{"formula": "Mn2TiSi", "sg": "Fm-3m", "xc": "r²SCAN", "maximum atomic magnetic moment μ_max [μ_B]": 1.33, "magnetization [T]": 0.49, "spin polarization ratio at the Fermi energy (absolute value) [%]": 100}
{"formula": "copper(II) metaphosphate", "sg": "C2/c, no. 15", "xc": "r²SCAN+U+rVV10", "maximum atomic magnetic moment μ_max [μ_B]": 0.79, "magnetization [T]": 0.00, "magnetic energy difference ΔE = E_other − EFM (lowest-energy other order) [meV per magnetic atom]": -7}
{"formula": "Cs2PtO2", "sg": "I4/mmm, no. 139", "xc": "r²SCAN+rVV10", "maximum atomic magnetic moment μ_max [μ_B]": 0.69, "magnetization [T]": 0.00, "magnetic energy difference ΔE = E_other − EFM (lowest-energy other order) [meV per magnetic atom]": -3}
{"formula": "Ca6Ir", "sg": "R-3, no. 148", "xc": "r²SCAN", "remark": "the magnetic order is undecided", "maximum atomic magnetic moment μ_max [μ_B]": 0.09, "magnetization [T]": 0.01, "spin polarization ratio at the Fermi energy (absolute value) [%]": 5}
{"formula": "MnFe4Co2Al", "sg": "Pmma, no. 51", "xc": "r²SCAN", "maximum atomic magnetic moment μ_max [μ_B]": 3.33, "magnetization [T]": 0.00, "spin polarization ratio at the Fermi energy (absolute value) [%]": 0.00, "magnetic energy difference ΔE = E_other − EFM (lowest-energy other order) [meV per magnetic atom]": -15}
{"formula": "NaCu2O4", "sg": "I4_1/a, no. 88", "xc": "r²SCAN+U+rVV10", "maximum atomic magnetic moment μ_max [μ_B]": 0.22, "magnetization [T]": 0.15, "spin polarization ratio at the Fermi energy (absolute value) [%]": 100, "magnetic energy difference ΔE = E_other − EFM (lowest-energy other order) [meV per magnetic atom]": 8.6}
{"formula": "Lu2Rh2O7", "sg": "Fd-3m", "xc": "r²SCAN", "maximum atomic magnetic moment μ_max [μ_B]": 0.55, "magnetization [T]": 0.19, "spin polarization ratio at the Fermi energy (absolute value) [%]": 100, "magnetic energy difference ΔE = E_other − EFM (lowest-energy other order) [meV per magnetic atom]": 12.8}
{"formula": "MgCr2Pt8Cu", "sg": "P4/mmm", "xc": "r²SCAN", "maximum atomic magnetic moment μ_max [μ_B]": 3.13, "magnetization [T]": 0.00, "spin polarization ratio at the Fermi energy (absolute value) [%]": 0.00, "magnetic energy difference ΔE = E_other − EFM (lowest-energy other order) [meV per magnetic atom]": -16}
{"formula": "Ni2Mn2Th5N9", "sg": "Immm, no. 71", "xc": "r²SCAN+rVV10", "maximum atomic magnetic moment μ_max [μ_B]": 2.61, "magnetization [T]": 0.00, "spin polarization ratio at the Fermi energy (absolute value) [%]": 0.00, "magnetic energy difference ΔE = E_other − EFM (lowest-energy other order) [meV per magnetic atom]": -124}
{"formula": "orthorhombic CaMoO3", "xc": "r²SCAN+U", "maximum atomic magnetic moment μ_max [μ_B]": 1.02, "magnetization [T]": 0.00, "magnetic energy difference ΔE = E_other − EFM (lowest-energy other order) [meV per magnetic atom]": -62}
{"formula": "Mn8Ir9Au5Al4", "sg": "Amm2, no. 38", "xc": "r²SCAN", "maximum atomic magnetic moment μ_max [μ_B]": 4.10, "magnetization [T]": 0.00, "spin polarization ratio at the Fermi energy (absolute value) [%]": 4, "magnetic energy difference ΔE = E_other − EFM (lowest-energy other order) [meV per magnetic atom]": -51}
{"formula": "RbCa2Th2Ti4VO16", "sg": "P-1, no. 2", "xc": "r²SCAN", "maximum atomic magnetic moment μ_max [μ_B]": 1.37, "magnetization [T]": 0.00, "magnetic energy difference ΔE = E_other − EFM (lowest-energy other order) [meV per magnetic atom]": -10}